face-centered cubic Ar (under 1.5 GPa) was studied in HSE06+D3, where its cell parameter a equals 5.057 angstrom, its volumetric mass density equals 2.052 g/cm^3, its nearest-neighbor distance averaged over all atoms equals 3.576 angstrom, its shortest Ar nearest-neighbour distance equals 3.576 angstrom, its d$_{max}$ from Ar to its first coordination shell equals 3.576 angstrom and its ΔV/V equals -24.21 %. Experiment gives Ar (fcc, Fm-3m) at ambient pressure a = 5.316 Å (below -189.35 C) and a density of 1.771 g/cm³ (0 K).